1. monoclinic ZrO<sub>2</sub> (P2<sub>1</sub>/c, No. 14), rhenium substituting for zirconium, in its lowest form at each charge: DD-r2SCAN (remark: the supercell may bias an open shell's anisotropy; not checked against measurements) algebraically smallest eigenvalue of P<sub>ij</sub>, the elastic dipole tensor, in the +2 charge state with E<sub>F</sub> at the valence-band edge (positive if the crystal expands) -14.2 eV, intermediate principal value of the elastic dipole tensor (positive = expansive) for charge state +2, Fermi level at the VBM -6.6 eV, elastic dipole tensor, max. principal value (q = +2, E<sub>F</sub> at VBM, > 0 for expansion) -3.5 eV